Calculated properties

## ZnGeN2 [I-42d]
DFT (PBEsol) results
static permittivity: 10.6